Calculated properties

The (010) surface plane of Al1 Ga3 N6 Sc2 in Cmmm, no. 65 (film thickness 19.2 Å) was studied in HSE06, where its computed E$_g$^dir equals 1.586 eV. The (100) surface plane of Ge1 Pt1 S1 in Pca2$_1$, no. 29 (film thickness 8.8 Å) was studied in N12-SX, where its computed E$_g$^dir equals 0.664 eV.